Simulation summary

rVV10 run on Zr2SnS6 (C2/m, No. 12) finished: calculated band gap = 0.50 eV
DFT-HSE06 run on RbLi2ScAs2 (P-3m1, No. 164) finished: density = 3.629 g/cm³, mean distance to the nearest neighbour = 2.730 Å, lattice constant a = 4.273 Å, lattice constant c = 8.510 Å, mean distance from the As site to its 3 nearest neighbours = 2.470 Å
AK13 run on Ba5Bi2OS (P4/mmm, No. 123) finished: hole mass (harmonic mean over directions) = 0.386 m_e
PET-OMat-S (machine-learned potential) run on LaAu4 (I4/mmm, No. 139) finished: bulk modulus = 95 GPa
DFT-PBEsol run on Mn2PtNi9 (P-3m1, No. 164) finished: density of states within about 0.4 eV of the Fermi level = 1.302 states/eV per atom, spin polarisation near the Fermi level = -14.57 %, largest spin moment on one atom = 3.213 μB
DFT-r2SCAN run on ZnCd2C3N6 (C2/m, No. 12) finished: mean distance from Cd to its 6 nearest neighbours = 2.364 Å, mean distance from Zn to its 6 nearest neighbours = 2.194 Å
DFT-PBEsol run on B2 YZn (Pm-3m, No. 221), at 2 GPa (remark: without LO-TO splitting) finished: highest zone-center phonon frequency = 154 cm⁻¹
r2SCAN+rVV10 run on Pd2SiGeS8 (P-1, No. 2) (remark: doubtful: it includes the strain energy of another functional's geometry) finished: energy of mixing from PdSiS4 and PdGeS4 in the C2/m structure = 1.663 meV/atom
DFT (LDA) run on Cd3SeC3 (P-6m2, No. 187), on the lattice of Ca3SeC3 finished: density of states within about 0.2 eV of the Fermi level = 0.417 states/eV per atom
MACE-MPA-0+D3(BJ) (machine-learned potential) run on In2PSb (R3m, No. 160) finished: volume = 30.0 Å³ per atom
MS-B86bl run on Ag2AsGaO4 (P-3m1, No. 164) (remark: doubtful) finished: hole mass (harmonic mean over directions) = 2.880 m_e
vdW-DF3-opt2 run on CrB-type yttrium monosilicide finished: volume = 21.4 Å³ per atom
DFT-r2SCAN run on BaSrHfS4 (P21/m, No. 11) (remark: without LO-TO splitting) finished: highest zone-center phonon frequency = 408 cm⁻¹
DFT-r2SCAN run on TiMoCN (P31m, No. 157), on the lattice of HfMoCN (remark: doubtful) finished: resistivity from phonons at 300 K (in the basal plane) = 208.0 μΩ cm, resistivity from phonons at 300 K (along c) = 134.6 μΩ cm, electron-phonon coupling constant λ = 1.194, electrons' mean free path at 300 K = 1.221 nm
PET-OMAD-S (machine-learned potential) run on Sn3Ge3SiC (Pm, No. 6) finished: elastic Debye temperature = 195.2 K
DFT-HSE06 run on RbVOBr2Cl2 (C2, No. 5) (remark: doubtful: it relaxed to a cell whose proportions differ from the given one's by over 8%) finished: mean electron effective mass = 3.17 electron masses
MACE-MPA-0 (machine-learned potential) run on Cd2HgMgSe4 (Pmm2, No. 25) finished: lowest optical phonon at the zone centre (negative if imaginary) = 25.84 cm⁻¹
DFT-PBEsol run on Ag2GaAl2 (P2/m, No. 10) finished: volume = 17.3 Å³ per atom
PET-OMat-S (machine-learned potential) run on Zr3TiO (Pm-3m, No. 221) finished: shear modulus (Hill average) = 52.68 GPa, Young's modulus (Hill average) = 139.1 GPa, elastic constant C11 = 183.7 GPa, elastic constant C12 = 101.8 GPa, elastic constant C44 = 62.39 GPa, Poisson's ratio (Hill average) = 0.320
SG4 run on In4BAs5 (Imm2, No. 44) finished: volume = 24.6 Å³ per atom
DSH run on GaSCl (R3m, No. 160) finished: calculated band gap = 4.98 eV
OFR2 run on Ge3SnSeTe3 (P4/mmm) finished: formation energy = -0.08 eV per atom
PET-OMat-S (machine-learned potential) run on full-Heusler CrCo2Al, +2% biaxial strain in the (001) plane, other dimensions held (remark: without LO-TO splitting) finished: highest zone-center phonon frequency = 330 cm⁻¹
optB88-vdW run on NbIr2Cu (I4/mmm, No. 139) finished: density of states within about 0.2 eV of the Fermi level = 0.564 states/eV per atom, mean Fermi velocity = 5.128 10⁵ m/s